Computed values

## low-cristobalite SiO2(101) carrying 4.9 single (Q³) SiOH groups per 100 Å², reaction O-GeCl3* + H2O → O-GeCl2(OH)* + HCl (co-reactant's ligand exchange; following O-H* + GeCl4 → O-GeCl3* + HCl; the grafted Ge is bonded to one O of the surface), 1.63 nm² surface cell
RPBE//r²SCAN+rVV10 results
remark: not checked against measurements
pre-reaction adsorption energy (negative = energetically favorable): -0.39 eV
reaction energy with reactants and products at infinite separation: 0.11 eV
E(adsorbed products before desorption) − E(separated reactants): 0.01 eV
energy cost of releasing the product molecule from the surface into the gas phase: 0.10 eV